DFT results

## NaLi2TlCl6 [C2/m]
r²SCAN+rVV10 results
mean atomic volume: 22.6 Å3/atom

## NaSH [R3m]
the Bethe-Salpeter equation (on r²SCAN's bands) results
E_b^BSE (lowest singlet exciton): 0.591 eV
energy of the first bright exciton relative to the lowest singlet exciton: 0.000 meV
splitting between the lowest singlet and the first non-dark singlet: 0.000 meV

## Ba2SrO2 [P-3m1]
r²SCAN results
mean atomic volume: 26.0 Å3/atom

## NaOsO3 [Cmcm]
r²SCAN results
mean atomic volume: 11.1 Å3/atom

## CaRhH3 [Pm-3m]
GGA-PBEsol results
electron-phonon resistivity at room temperature along the direction of highest conductivity: 2.19 μΩ·cm
ratio of the resistivity along the least conductive direction to that along the most conductive: 1.00
Ziman resistivity ρ_e-ph at T = 77 K: 0.16 μΩ·cm
temperature coefficient of the phonon-limited resistivity at room temperature: 0.671 % per K
electron momentum relaxation time at room temperature (Drude model): 59.0 fs
ħω_p (PBEsol): 6.15 eV

## Sr2ScVO6 [C2/m]
r²SCAN results
remark: without LO-TO splitting
highest phonon wavenumber at q = 0 (without LO–TO splitting): 816 1/cm

## PbGeS2 [R-3m]
r²SCAN results
formation energy from the elements: -0.37 eV/atom

## Te2SeO7 [P-1]
r²SCAN, of the electrons alone, at long wavelengths results
birefringence Δn: 0.127
RI: 1.898

## AlSi2O5(OH) [P-1]
r²SCAN+rVV10 results
mean atomic volume: 10.4 Å3/atom

## Na5PrW4O16 [I41/a], spin-unpolarized
r²SCAN results
mean atomic volume: 14.4 Å3/atom

## CsCd4SnAs2 [P4/mmm]
r²SCAN results
calculated bandgap energy: 0.00 eV

## NaSrP [P-62m]
r²SCAN+rVV10 results
net magnetization: 0.00 μ_B/atom

## TlBi(IO3)4 [Cc]
r²SCAN, of the electrons alone, at long wavelengths results
RI: 2.127
birefringence Δn: 0.071

## La6PtZn2 [P-62m]
GGA-PBEsol results
net magnetization: 0.00 μ_B/atom

## Ni2MnFeO6 [R3]
r²SCAN+U results
density ρ: 5.58 g/cm3
ΔE vs. competing phases: 66 meV/atom
density of states at the Fermi energy: 0.23 per eV per atom

## Cd2ZnSi2O7 [P-421m]
r²SCAN results
density ρ: 5.13 g/cm3
ΔE vs. competing phases: 70 meV/atom
cohesive energy: 4.92 eV/atom

## YAg3Zn2 [P6/mmm]
r²SCAN results
frequency of the highest optical mode at q = 0 neglecting LO–TO splitting: 223 1/cm
wavenumber of the softest optical phonon: 28 1/cm
vibrational frequency of yttrium moving in phase with its own copies: 82 1/cm

## Zn(NH3)CN2 [Fdd2]
r²SCAN+rVV10 results
calculated E_g (direct): 3.54 eV

## Mg6SiN2Se [P4/mmm]
HSE results
calculated bandgap energy: 0.65 eV

## YHSe [P63/mmc]
r²SCAN results
mean atomic volume: 16.7 Å3/atom

## Tm4RhHg2Zn [I4/mmm]
r²SCAN results
remark: 4f moments left out
net magnetization: 0.00 μ_B/atom

## Ti2NbSb [P42/mmc]
r²SCAN, from the optical spectrum results
intraband plasma frequency: 3.21 eV

## Sc2RuAg2 [I4/mmm]
GGA-PBEsol results
density ρ: 7.85 g/cm3
density of states at the Fermi energy: 0.50 per eV per atom

## PbCuAsO4 [P-1]
r²SCAN results
density ρ: 6.34 g/cm3
ΔE vs. competing phases: 4 meV/atom
cohesive energy: 4.22 eV/atom